Within r2SCAN+rVV10, the 6-cation-layer unsupported (001) slab of anatase TiO2 (space group I41/amd) (uncapped, biaxial strain: -2%) (remark: not checked against measurements) is found to have a surface energy per unit area (mean of both faces, relative to the equally strained crystal) of 1.28 J/m^2 and an absolute difference in E_vac between the top and bottom surfaces of 0.00 eV.

a (101)-oriented tetragonal Al3Ti surface (I4/mmm) (outer planes as cut: Al/Al/Al/Ti at depths of 0.0/0.9/1.8/2.6 Å, axes: 3.8 × 3.8 × 8.6 Å) was studied in optB88-vdW//rev-vdW-DF2 (remark: not checked against measurements), where its surface energy per unit area (at mid-range chemical potentials) equals 1.65 J/m^2.

an unsupported (110) nanosheet comprising 6 cationic layers of t-Hf0.5Zr0.5O2 (P42/nmc) (indexing cell: 3.6 × 3.6 × 5.2 Å, cation order: alternating Hf/Zr planes, HCl coverage: 1 per 26 Å² cell on each face) was studied in r2SCAN on r2SCAN+rVV10 geometries (remark: not checked against measurements; it may have no barrier to the lower form; only metastable), where its surface energy per unit area (mean of both faces, relative to the crystal and free HCl at 0 K) equals 0.88 J/m^2, its total energy referenced to the bulk monoclinic (P21/c) crystal and isolated HCl molecules at T = 0 K equals 352.8 meV per cation and its total-energy change on adsorption per HCl added to the pristine slab (negative if stabilizing) equals -1.710 eV.

a free-standing (-201) film of 6 cation layers cut from β (C2/m) Ga2O3 (indexed on a 12.2 × 3.0 × 5.8 Å cell, 2×1 cell, with 1 H2O taken up on each face per 45 Å² cell) was studied in r2SCAN+rVV10 (remark: this method missed its lab check), where its surface energy per unit area (mean of both faces, relative to the crystal and free H2O at 0 K) equals 0.71 J/m^2 and its total-energy change on adsorption per H2O added to the pristine slab (negative if stabilizing) equals -1.638 eV.

an isolated AlN(0001) slab of 6 cation planes built from the P6_3mc wurtzite phase (2×2 supercell, 3 F⁻ adsorbed on the positive surface and as many H⁺ on the negative surface per 33 Å² cell) was studied in one-shot HSE06 on r2SCAN+rVV10 orbitals and geometries (remark: not checked against measurements), where its surface energy per unit area (mean of both faces, relative to the crystal and free HF at 0 K) equals -0.04 J/m^2 and its E_rel (refs. bulk P63mc WZ and free HF, 0 K) equals -6.5 meV per cation.

a freestanding ZrO2 membrane with (110) faces and 8 cation layers, derived from the monoclinic P21/c polymorph (HCl adsorbed on both faces, 1 per 39 Å² on each) was studied in PBEsol on r2SCAN+rVV10 geometries (remark: not checked against measurements), where its surface energy per unit area (mean of both faces, relative to the crystal and free HCl at 0 K) equals 0.50 J/m^2, its total energy referenced to the bulk monoclinic (P21/c) crystal and isolated HCl molecules at T = 0 K equals 150.3 meV per cation and its total-energy change on adsorption per HCl added to the pristine slab (negative if stabilizing) equals -2.100 eV.

a (10-10)-oriented hexagonal Ti5Si3 surface (P63/mcm) (outer planes as cut: Ti2/Ti2Si2/Ti2/Ti2 at depths of 0.0/1.6/3.2/3.8 Å) was studied in r2SCAN+rVV10//rev-vdW-DF2 (remark: not checked against measurements), where its surface energy per unit area (at mid-range chemical potentials) equals 2.97 J/m^2.

Within RPBE//rev-vdW-DF2, a (10-10)-oriented hexagonal VSi2 surface (P6222) (outer planes as cut: Si2/Si/V2/Si at depths of 0.0/0.6/1.3/2.0 Å) (remark: not checked against measurements) is found to have a surface energy per unit area (at mid-range chemical potentials) of 1.86 J/m^2.

The (111) surface of NiSi (Pnma) (outer planes as cut: Ni/Si/Ni/Si at depths of 0.0/0.7/1.0/1.1 Å, axes: 5.2 × 3.4 × 5.6 Å) was studied in r2SCAN+rVV10//rev-vdW-DF2 (remark: not checked against measurements), where its surface energy per unit area equals 2.07 J/m^2.

Within r2SCAN+rVV10 on rescaled PBEsol geometries, a (201)-oriented cubic RuAl surface (Pm-3m) (unreconstructed, vicinal to Al-ended (100), second lowest-energy edge termination in PBEsol at midway chemical potentials, whose least coordinated atom is Al with 8 neighbours, with 0.5 fewer Al atoms per period than the crystal and its terraces would have) (remark: not checked against measurements) is found to have a surface energy per unit area (chemical potentials midway between the pure elements' limits) of 2.36 J/m^2.

Within PBEsol on r2SCAN+rVV10 geometries, a free-standing (100) film of 12 cation layers cut from rock salt (Fm-3m) ZnO (bare) (remark: not checked against measurements) is found to have a surface energy per unit area (mean of both faces) of 0.73 J/m^2, a relative energy (bulk P63mc wurtzite taken as zero) of 295.7 meV per cation, an energy of the crystal that it was cut from relative to the bulk wurtzite (P63mc) phase of 226.5 meV per cation and an absolute difference in E_vac between the top and bottom surfaces of 0.00 eV.

a free-standing (110) film of 8 cation layers cut from cubic (fluorite, Fm-3m) CeO2 (with 4 H2O taken up on each face per 42 Å² cell) was studied in LDA on r2SCAN+rVV10 geometries (remark: the same calculation in r2SCAN+rVV10 missed its lab check), where its surface energy per unit area (mean of both faces, relative to the crystal and free H2O at 0 K) equals -0.56 J/m^2 and its total-energy change on adsorption per H2O added to the pristine slab (negative if stabilizing) equals -1.235 eV.

a free-standing (010) film of 6 cation layers cut from monoclinic (P21/c) HfO2 (at -3% biaxial strain, bare) was studied in one-shot HSE06 on r2SCAN+rVV10 orbitals and geometries (remark: not checked against measurements), where its surface energy per unit area (mean of both faces, relative to the equally strained crystal) equals 1.41 J/m^2, its total energy referenced to the zero-strain bulk monoclinic phase (space group P21/c) equals 434.3 meV per cation and its parent-crystal energy at the film's strain, referenced to the bulk monoclinic P21/c phase at zero strain equals 70.9 meV per cation.

an isolated MgO(100) slab of 8 cation planes built from the B1 (Fm-3m) phase (2 by 2 cell, each surface having taken up 4 HF for every 35 Å²) was studied in PBEsol on r2SCAN+rVV10 geometries (remark: not checked against measurements; it may have no barrier to the lower form; only metastable), where its surface energy per unit area (mean of both faces, relative to the crystal and free HF at 0 K) equals -1.36 J/m^2, its energy relative to the bulk rock salt (Fm-3m) phase and free HF at 0 K equals -186.1 meV per cation and its total-energy change on adsorption per HF added to the pristine slab (negative if stabilizing) equals -1.292 eV.

a (111)-oriented orthorhombic HfSi surface (Pnma) (outer planes as cut: Hf/Si/Si/Hf at depths of 0.0/0.7/1.0/1.7 Å, axes: 6.9 × 3.8 × 5.2 Å) was studied in optB88-vdW//rev-vdW-DF2 (remark: not checked against measurements), where its surface energy per unit area equals 2.26 J/m^2.

The (3 2 -1) surface plane of cubic Mo (Im-3m) (unreconstructed (110) vicinal) was studied in RPBE on rescaled PBEsol geometries (remark: not checked against measurements), where its surface energy per unit area equals 2.82 J/m^2.

The (201) surface of IrSi (Pnma) (outer planes as cut: Ir/IrSi/IrSi/Ir at depths of 0.0/0.2/1.2/1.5 Å, axes: 5.6 × 3.3 × 6.3 Å) was studied in rev-vdW-DF2 (remark: not checked against measurements), where its surface energy per unit area (at mid-range chemical potentials) equals 2.89 J/m^2, its surface energy per unit area (Si-poor limit) equals 2.76 J/m^2 and its surface energy per unit area (Si-rich limit) equals 3.03 J/m^2.

The (11 -1 1) surface of Ir (Fm-3m) (unreconstructed, vicinal to (100)) was studied in LDA on rescaled PBEsol geometries (remark: not checked against measurements), where its surface energy per unit area equals 3.51 J/m^2.

The (101) surface of Pt2Si (I4/mmm) (outer planes as cut: Pt/Si/Pt/Pt at depths of 0.0/0.8/1.7/3.3 Å, axes: 4.0 × 4.0 × 6.0 Å) was studied in RPBE//rev-vdW-DF2 (remark: not checked against measurements), where its surface energy per unit area equals 1.08 J/m^2.

Within r2SCAN+rVV10 on rescaled PBEsol geometries, the (430) surface of NiAl (Pm-3m) (unreconstructed, vicinal to (110), second lowest-energy edge termination in PBEsol at midway chemical potentials, whose least coordinated atom is Ni with 8 neighbours, with 0.5 fewer Al atoms per period than the crystal and its terraces would have) (remark: not checked against measurements) is found to have a surface energy per unit area (chemical potentials midway between the pure elements' limits) of 2.38 J/m^2.

an isolated GaN(10-10) slab of 6 cation planes built from the P6_3mc wurtzite phase (2 by 1 cell, each surface having taken up 2 HCl for every 33 Å²) was studied in PBEsol on r2SCAN+rVV10 geometries (remark: not checked against measurements), where its surface energy per unit area (mean of both faces, relative to the crystal and free HCl at 0 K) equals -0.88 J/m^2, its E_rel (refs. bulk P63mc WZ and free HCl, 0 K) equals -151.5 meV per cation and its total-energy change on adsorption per HCl added to the pristine slab (negative if stabilizing) equals -2.735 eV.

Within rev-vdW-DF2, the (102) surface of Rh2Si (Pnma) (outer planes as cut: Rh/Rh/Rh/Rh at depths of 0.0/0.4/0.6/0.7 Å, axes: 5.5 × 3.9 × 7.4 Å) (remark: not checked against measurements) is found to have a surface energy per unit area (at mid-range chemical potentials) of 2.90 J/m^2, a surface energy per unit area (Si-poor limit) of 2.68 J/m^2 and a surface energy per unit area (Si-rich limit) of 3.12 J/m^2.

Within optB88-vdW//rev-vdW-DF2, a (011)-oriented orthorhombic RhSi surface (Pnma) (outer planes as cut: Si2/Rh2/Rh2/Si2 at depths of 0.0/0.7/1.0/1.7 Å, axes: 5.6 × 3.1 × 6.4 Å) (remark: not checked against measurements) is found to have a surface energy per unit area of 1.59 J/m^2.

Within RPBE//rev-vdW-DF2, a (100)-oriented tetragonal Mo5Si3 surface (I4/mcm) (outer planes as cut: Mo2/Mo2/Si2/Mo2 at depths of 0.0/0.5/1.0/1.9 Å, axes: 9.7 × 9.7 × 4.9 Å) (remark: not checked against measurements) is found to have a surface energy per unit area (at mid-range chemical potentials) of 2.84 J/m^2.

a free-standing (001) film of 6 cation layers cut from θ (C2/m) Al2O3 (indexed on a 11.8 × 2.9 × 5.6 Å cell, 2×1 cell, with 2 HCl taken up on each face per 34 Å² cell) was studied in one-shot HSE06 on r2SCAN+rVV10 orbitals and geometries (remark: not checked against measurements), where its surface energy per unit area (mean of both faces, relative to the crystal and free HCl at 0 K) equals 0.02 J/m^2, its ΔE vs. bulk α phase (R-3c) + free HCl at 0 K equals 49.2 meV per cation, its energy of the crystal that it was cut from relative to the bulk α (corundum, R-3c) phase equals 45.1 meV per cation and its total-energy change on adsorption per HCl added to the pristine slab (negative if stabilizing) equals -2.484 eV.

a Pbcn SnO2 (100) slab model (α-PbO2 prototype, 6 cation layers, no substrate) (pristine surface, indexed using lattice parameters 4.7, 5.7 and 5.2 Å) was studied in r2SCAN on r2SCAN+rVV10 geometries (remark: not checked against measurements), where its surface energy per unit area (mean of both faces) equals 1.92 J/m^2, its E − E_bulk(rutile, P42/mnm) equals 648.3 meV per cation, its E_rel of the parent bulk (ref. bulk rutile, P42/mnm) equals 50.4 meV per cation and its absolute difference in E_vac between the top and bottom surfaces equals 0.00 eV.

Within PBEsol, a (375)-oriented cubic TiN surface (Fm-3m) (unreconstructed, vicinal to N-ended (111), lowest-energy edge termination in PBEsol at midway chemical potentials, whose least coordinated atom is N with 3 neighbours, with 1 fewer N atom per period than the crystal and its terraces would have) (remark: not checked against measurements) is found to have a surface energy per unit area (chemical potentials midway between the pure elements' limits) of 3.01 J/m^2.

The (210) surface of Mo3Si (Pm-3n) (outer planes as cut: Si/Mo/Mo4Si/Mo at depths of 0.0/0.5/1.1/1.6 Å) was studied in r2SCAN+rVV10//rev-vdW-DF2 (remark: not checked against measurements), where its surface energy per unit area (at mid-range chemical potentials) equals 3.00 J/m^2.

The (10-12) surface of Ru (P63/mmc) (unreconstructed, terrace ending in a close pair of planes, vicinal to (10-11), lowest-energy edge termination in PBEsol, whose least coordinated atom is Ru with 7 neighbours) was studied in LDA on rescaled PBEsol geometries (remark: not checked against measurements), where its surface energy per unit area equals 3.75 J/m^2.